Computed values

## Ni2PdPt (R-3m)
r2SCAN results
formation energy: 0.06 eV per atom

## Ca2MoAgO6 (C2/m)
PBEsol results
calculated band gap: 0.00 eV

## WFeBa2O6 double perovskite (Fm-3m), point defect Cu_Fe, 1/4 substitution
r²SCAN+rVV10 results
remark: doubtful: the run may have ended in a false, metastable or unconverged electronic or spin state
density of states within about 0.4 eV of the Fermi level: 0.226 states/eV per atom
spin polarisation near the Fermi level: -92.55 %

## Cs2RhF4Cl2 (I4/mmm), (100) surface, 3.5 Å film
r²SCAN+D3(BJ)-ATM results
magnetic moment: 0.11 μB per atom

## Al2Cu4Ni (010) (Cm), 7.1 Å thick layer
r2SCAN results
mean distance to the nearest neighbour: 2.450 Å
distance between the film's outermost nuclei: 5.519 Å
shortest distance between two atoms: 2.364 Å

## AlSc3Cu4Sr4N4 (I4mm)
r²SCAN+D3(BJ)-ATM+SOC results
remark: doubtful: it includes the strain energy of another functional's geometry
energy of mixing from SrCuAlN and SrCuScN in the P4/nmm structure: -3.119 meV/atom

## WTi4Hf (Cmmm)
HSE06 results
formation energy: 0.09 eV per atom

## CuMgBaAs2 (I-4m2)
MACE-MPA-0 (machine-learned potential) results
elastic constant C44: 17.12 GPa
Poisson's ratio (Hill average): 0.319
longitudinal speed of sound in a polycrystal: 3.448 km/s
transverse speed of sound in a polycrystal: 1.778 km/s
elastic Debye temperature: 205.7 K